Computed values

At the r2SCAN+rVV10 level, a free-standing (101) film of 5 cation layers cut from non-polar orthorhombic (Pbcn) HfO2 (indexed on a 4.9 × 5.7 × 5.2 Å cell, bare) (remark: the same calculation in HSE06 missed its lab check; the k-mesh can miss a band edge) shows an ionisation energy (from the bulk band edge, mean of both faces) of 6.74 eV.
At the one-shot HSE06 on r2SCAN+rVV10 orbitals and geometries level, an unsupported 8-cation-layer (011) slab cleaved from ferroelectric o-Hf$_{0.5}$Zr$_{0.5}$O$_2$ (Pca21) (polar axis c, Hf and Zr in alternate planes, with 3 HCl taken up on each face per 37 Å² cell) (remark: not checked against measurements; it may have no barrier to the lower form; some molecules are loosely bound and turn easily; sensitive to the arrangement of H; only metastable; the k-mesh can miss a band edge) shows an ionisation energy (polarization's positive face) of 6.02 eV, an ionisation energy (polarization's negative face) of 8.22 eV, an electron affinity (polarization's positive face) of 3.42 eV, an electron affinity (polarization's negative face) of 5.62 eV and a calculated band gap (counting any surface states) of 2.60 eV.
According to one-shot HSE06 on r2SCAN+rVV10 orbitals and geometries, a free-standing (101) film of 2 cation layers cut from tetragonal (P42/nmc) ZrO2 (indexed on a 3.6 × 3.6 × 5.2 Å cell, with 4 H2O taken up on each face per 45 Å² cell) (remark: not checked against measurements; sensitive to the arrangement of H; the k-mesh can miss a band edge) has an ionisation energy (mean of both faces) of 6.80 eV, an electron affinity (mean of both faces) of 0.94 eV and a calculated band gap (counting any surface states) of 5.87 eV.
According to r2SCAN+rVV10, a suspended 6-cation-layer-thick TiO$_2$ membrane cut parallel to the (001) plane of anatase (I41/amd) (2×2 cell, with 1 × (3 O replaced by 2 N) on each face per 57 Å² cell) (remark: the same calculation in HSE06 missed its lab check; the k-mesh can miss a band edge) has an ionisation energy (from the bulk band edge, mean of both faces) of 7.28 eV.